Simulation summary

| formula | space group | case | method | remark | site preference energy (by which it's more stable than Cu on Al's site, with the chemical potentials of the host's elements equally far below the pure elements') [eV] |
|---|---|---|---|---|---|
| Al1 Ni1 | Pm-3m | copper substitutional on nickel, CsCl-type structure, 108-site supercell | r²SCAN | not checked against measurements | 0.43 |